DFT results

MoAl [P4/nmm] by DFT (r2SCAN) => net magnetic moment 0.00 μB/atom
Li2CoFe3O6 [C2/m] by r²SCAN+U => volume 9.4 Å³/atom
Sc2PtSn [Fm-3m] by DFT (r2SCAN) => formation energy -0.88 eV/atom
Ge2S3I2 [P-3] by r²SCAN+D4 => density 3.49 g/cm³, energy above competing phases 4 meV/atom; vs measured: Ge2S3I2 (trigonal): density = 3.54 g/cm³ (calculated from X-ray cell)
Lu2MgSe4 [Cmmm] by DFT (r2SCAN) => volume 24.9 Å³/atom
ZrCu4Al [F-43m] by DFT (r2SCAN) => density 7.49 g/cm³, energy above competing phases 83 meV/atom, cohesive energy 4.35 eV/atom, states at Fermi level 0.51 per eV per atom
MnSeO4·H2O [C2/c] by r²SCAN+U => largest atomic moment 4.22 μB, magnetisation 0.00 T, lead of parallel spins over the best other order -8 meV per magnetic atom
RuSn [P213] by DFT (r2SCAN) => density 10.65 g/cm³, energy above competing phases 90 meV/atom, cohesive energy 4.81 eV/atom
K2Zr(PO4)2 [P-3] by r²SCAN+rVV10 => net magnetic moment 0.00 μB/atom
GdTh2Sb3 [P63/mmc] by r²SCAN+rVV10 (remark: the magnetic order is undecided) => largest atomic moment 7.09 μB, magnetisation 0.00 T, size of the spin polarisation at Fermi level 0.0 %, lead of parallel spins over the best other order -1 meV per magnetic atom
CuNbS2 [P-3m1] by DFT (r2SCAN) => density 5.38 g/cm³, energy above competing phases 219 meV/atom, cohesive energy 4.80 eV/atom, states at Fermi level 0.47 per eV per atom
NaRuO3 [Pnma] by r²SCAN+rVV10 => density 5.43 g/cm³, energy above competing phases 14 meV/atom, cohesive energy 4.69 eV/atom
cristobalite-type phosphorus oxynitride [I212121] by DFT (PBE) => density 2.60 g/cm³, energy above competing phases -46 meV/atom, cohesive energy 5.06 eV/atom
TlAcSe2 [P63/mmc] by r²SCANh => theoretical least direct gap 3.01 eV, density 7.05 g/cm³, energy above competing phases 12 meV/atom
Th2Ti2Sn2O3 [I4/mmm] by DFT (r2SCAN) => shear modulus 38 GPa, Young's modulus 104 GPa
CaZnAs2 [Imm2] by r²SCAN+rVV10 => formation energy -0.80 eV/atom